DFT results

[DFT-r2SCAN] CaPt₅As (space group P4/mmm): N(EF) = 0.32 per eV per atom
[r2SCAN+rVV10] Gd₆CoTe₂ (space group P6̄2m): logarithmic volume derivative of the magnetic moment = 0.13, K = 58.6 GPa
[r2SCAN+rVV10] C₁₅H₁₃Cl₄N₃Zn (space group Imm2): energy offset between the first and second valence bands = 0.30 eV
[DFT-r2SCAN] Hf (space group P6₃/mmc): Hf–Hf nearest-neighbor distance = 3.15 angstrom
[DFT-r2SCAN] NiRhCu₆ (space group Amm2): mean atomic volume = 11.7 Å^3/atom
[DFT-r2SCAN] Mg₈Pd (space group I4/mmm): number of electrons in occupied 4d states per Pd atom = 9.7, centre of gravity of the occupied Pd 4d states with respect to the Fermi energy = -3.27 eV
[r2SCAN+U] BiMnVO₅ (space group P1̄): effective electron mass at 25° to the a* axis = 3.0 mₑ, effective electron mass at 39° to the c direction = 4.1 mₑ, electron effective mass at 42° from the normal to the ac plane = 7.7 mₑ
[DFT-r2SCAN] CuAu₆Ga (space group I4/mmm): theoretical electronic band gap = 0.00 eV